Computed values

compound & space group & functional & remark & mean electron effective mass [m_e] \\
\hline
Be$_{2}$Cd$_{3}$Te$_{5}$ & I$\bar{4}$m2, tetragonal & PBEsol & - & 0.12 \\
NaAuF$_{6}$ & R$\bar{3}$, rhombohedral & PBEsol & doubtful & 2.10 \\
SrTe3 & P4/mbm & PBEsol & - & 0.15 \\
ordered Cs$_{0.5}$Rb$_{0.5}$ZnI$_{3}$ & Cm, monoclinic & r2SCAN & - & 0.37 \\
MgHg$_{2}$Te$_{3}$ & Imm2, orthorhombic & OFR2 & - & 0.05 \\
CsRbO & F$\bar{4}$3m, cubic & MS1 & - & 0.37 \\
B$_{6}$PAs$_{3}$Sb$_{2}$ & P3m1, trigonal & r2SCAN & - & 0.35 \\
Mg$_{2}$TiGeO$_{6}$ & R3, rhombohedral & mBJ & - & 2.60 \\
LiZrPdIn & F-43m & r2SCAN & - & 0.86 \\
BaSrHf2O6 & R3 & LDA & - & 0.46 \\
ordered BaMgSe$_{0.5}$S$_{1.5}$ & Pmm2, orthorhombic & PBEsol & - & 0.48 \\
Rb$_{2}$TaSCl$_{5}$ & I4mm, tetragonal & r2SCAN & doubtful & 1.78 \\
BaCu$_{2}$SiSe$_{2}$Te$_{2}$ & C2, monoclinic & r²SCAN+D3(BJ)-ATM & - & 0.47 \\
Cs$_{2}$KNb$_{3}$O$_{9}$ & P3m1, trigonal & PBEsol & - & 1.40 \\
Ga$_{7}$P$_{3}$As$_{4}$ & R3m, rhombohedral & PBEsol & - & 0.07 \\
NaLi3Cl2I2 & C2 & PBEsol & - & 0.39 \\